| Formula | Space group | Functional | Energy of formation [eV per atom] |
|---|---|---|---|
| tetragonal Na2HgSiTe4 | I-42m, tetragonal | MACE-MPA-0 (machine-learned potential) | -0.41 |